First-principles data

Compound, Symmetry, System, Method, Remark, Result
MgAl2, P-3m1, on the lattice of CdAl2, DFT (PBEsol), doubtful, "near-Fermi-level density of states (DOS, window half-width ≈ 0.2 eV) 0.358 states/eV per atom"
PdCo3, Cmmm, -, LAK, -, net magnetic moment μ 1.53 μ_B/atom
Nb3Mo2CN4, Amm2, -1.5% biaxial strain in the (001) plane, DFT (PBE), -, longest Mo bond length in the first coordination shell 2.202 Å; lattice strain Δd/d_0 of the (001) planes 0.835 %
PtPdAu2, P2/m, "uniaxial ε_[100] = +1.5%, ε_⊥ = 0", EAM (force field), -, "ΔE vs. the undeformed cell 2.295 meV atom⁻¹; uniaxial stress (+ tensile, − compressive) 3.005 GPa"